Computed values

1. BGaP2 in R3m, no. 160: GW (G0W0 from r2SCAN) theoretical VBM–CBM gap 1.30 eV
2. Li2NaRh3Sn3Zr3 in Imm2, no. 44, pressure: 9 GPa: HSE06 theoretical VBM–CBM gap 1.90 eV
3. As7B2Ga2In3 in R3m, no. 160: HSE06 theoretical VBM–CBM gap 0.00 eV
4. Ba3HfO9Zr2 in P-3m1, no. 164, applied [0001]–[11-20] shear of +2.25%: SCAN0 theoretical VBM–CBM gap 5.86 eV
5. AlIn3S4 in Pm-3m, no. 221: LDA theoretical VBM–CBM gap 0.00 eV
6. Ta3C2P in P63/mmc: HSE12s theoretical VBM–CBM gap 0.00 eV
7. Pd6Ag3AuSn2 in Cm: PBEsol theoretical VBM–CBM gap 0.00 eV
8. AuBi3Co in P2_1/m, no. 11, biaxial ε_∥ = +1%, (001) plane: rev-vdW-DF2 theoretical VBM–CBM gap 0.00 eV
9. Al7AsInN5P2 in Pm, no. 6, uniaxially strained by +1% along [010]: evGW@r2SCAN theoretical VBM–CBM gap 0.88 eV
10. MgTe2Zn in I-42d, no. 122: HSEsol+SOC theoretical VBM–CBM gap 2.43 eV
11. OPb in Pnma, no. 62, pressure: 2 GPa: HSE06 theoretical VBM–CBM gap 2.42 eV [lab value: OPb (phase not stated) at ambient pressure: band gap 2.8 eV]
12. Au2GaMn in Fm-3m, no. 225, uniaxially strained by -1.2% along [110]: HSE06 theoretical VBM–CBM gap 0.00 eV
13. Sn4STe3 in C2/m: LC-ωPBE theoretical VBM–CBM gap 3.25 eV
14. Se6TaTiZr in P3m1, no. 156, biaxial ε_∥ = -0.75%, (0001) plane: HSE12 theoretical VBM–CBM gap 0.00 eV
15. Hf2RhZr in P4/mmm, no. 123, uniaxially strained by +1.6% along [110]: rVV10 theoretical VBM–CBM gap 0.00 eV
16. Mg2MoO8Sc2W in C2/m, no. 12, uniaxially strained by +1.5% along [010]: LC-ωPBE (remark: not the ground state) theoretical VBM–CBM gap 7.50 eV
17. SbSc2Te in P4/mmm, no. 123: HISS theoretical VBM–CBM gap 0.00 eV
18. Al2CuPt in P-6m2, no. 187: r²SCAN theoretical VBM–CBM gap 0.00 eV
19. Al2BIn3Sb6 in Pmm2, no. 25: HSE06 theoretical VBM–CBM gap 0.43 eV
20. CaHgCl2 in R-3m: LC-ωPBE theoretical VBM–CBM gap 7.65 eV
21. MoO6RbS in P312, no. 149: PBEsol+U theoretical VBM–CBM gap 1.15 eV
22. Gd4Pd3PtBi4 in P-43m: HSE06 theoretical VBM–CBM gap 0.00 eV
23. Al4As2GaSb3 in R3m, no. 160: r²SCAN theoretical VBM–CBM gap 0.25 eV
24. F6LiV in C2/m, no. 12, uniaxially strained by -2.4% along [001]: HSE06 theoretical VBM–CBM gap 4.94 eV
25. CuRu4Ta3 in Pmmm, no. 47, uniaxially strained by +3% along [001]: HSE06 theoretical VBM–CBM gap 0.00 eV
26. GaLaTe2 in Pmc2_1, no. 26: LMBJ theoretical VBM–CBM gap 0.88 eV
27. Ag5Pd in Cmmm, no. 65, biaxial ε_∥ = +2.4%, (100) plane: optB88-vdW theoretical VBM–CBM gap 0.00 eV
28. GeS2Se2Si in Imma, no. 74: M05 theoretical VBM–CBM gap 3.18 eV
29. IrTe2Tl in P-3m1, no. 164: SG4 theoretical VBM–CBM gap 0.00 eV
30. InGaBP3 in P3m1, -1% biaxial strain in the (0001) plane: HSE06 theoretical VBM–CBM gap 0.97 eV
31. BrTeTl3 in C2/m, no. 12, using the Tl3TeCl cell parameters: LDA theoretical VBM–CBM gap 0.42 eV
32. CdHg2S3 in Imm2: HISS theoretical VBM–CBM gap 1.33 eV